DFT results

chalcopyrite GaAgS<sub>2</sub> (#122) was studied in HSE06, where its calculated band gap equals 2.27 eV. When GaAgS2 (I-42d) is measured, the band gap is 2.7 eV.